Simulation summary

DFT-r2SCAN run on (101̄4)-oriented Pd₃Ag₄ surface [R3̄m] finished: γ_surf = 1.2 J/m2
DFT-r2SCAN run on (211)-oriented Mo₃PdPtN surface [P2₁3] finished: γ_surf = 2.7 J/m2
r2SCAN+rVV10 run on Ba3Pt4Sb4 [Immm], (112) surface finished: γ_surf = 0.9 J/m2
DFT-r2SCAN run on Np₃Ni₈Zn [R3m] finished: average volume per atom = 14 A^3/atom
DFT-r2SCAN run on Cu₂SiSe₃ [Cc], neutral missing Se atom (v_{Se}), Se-rich finished: energy of formation = 2.1 eV
DFT-PBEsol run on (110)-oriented Ba₃Sn₅ surface [Cmcm] finished: γ_surf = 0.5 J/m2
DFT-r2SCAN run on LiCuTa2O6 [R3] finished: G = 78 GPa, Young's modulus = 203 GPa
DFT-r2SCAN run on AgS₂ [Pa3̄] finished: net magnetic moment μ = 0.0 μ_B/atom
DFT-r2SCAN run on Mn [P4132], (110) surface finished: work function = 3.9 eV [measured: Mn (I-43m): work function = 3.83 eV (average of many determinations)]
DFT-HSE06 run on Zn₂InGaO₅ [P6₃/mmc] finished: net magnetic moment μ = 0.0 μ_B/atom
r2SCAN+rVV10 run on (100)-oriented SrRhBi₂ surface [P4/nmm] finished: work function = 3.6 eV
DD-r2SCANH with spin-orbit coupling run on K₂AgNbS₄ [Fddd] finished: calculated bandgap = 4.0 eV